| formula | space group | case | theory | longest distance from Ta to its first shell of neighbours [Å] | strain normal to the (001) plane [%] |
|---|---|---|---|---|---|
| Ti3TaNb2W3Al3 | Imm2 | (001) plane strained biaxially by +2% | r2SCAN | 2.788 | -2.451 |
| wolframite-type GaTaO4 | P2/c | +2.4% biaxial strain in the (001) plane | HSE06 | 2.152 | -1.885 |